Benchmark for PrNiB4 (I4/mmm)

Lattice constant a. Measurements give 7.683 Å (298 K). Calculations give 7.708 Å with DFT (PBE).

Lattice constant c. Measurements give 8.67 Å (298 K). Calculations give 8.662 Å with DFT (PBE).